DFT results

Compound; System; Method; ¹¹⁵In nuclear quadrupole coupling constant [MHz]; Voronoi atomic spin population ρ [electrons]
c-diindium trioxide; cobalt-on-indium substitution (Co_In), charge -1, spin 3/2, on the In site with 6 O at a mean 2.19 Å, about C2 symmetry, nucleus: In with 6 O at 2.11 to 2.25 Å, 3.83 Å from the atom with the most spin, mean of 2 alike; DD-PBE0 on HSE06 geometries; 132; 0.002